| compound | space group | theory | Ead (intact H₂, r2SCAN) [eV] |
|---|---|---|---|
| orthorhombic ThCoGe₂(131) surface | Cmcm | r2SCAN | -0.35 |